Compound, Symmetry, Functional, V/N [Å^3/atom]
rhombohedral Zr3N2, "R-3m, rhombohedral", PBE, 14.6